With BLYP, we obtain for the orthorhombic TiSi2C3 (100) surface (Imm2, orthorhombic) (9.4-Å-thick slab) an electron affinity of 3.27 eV.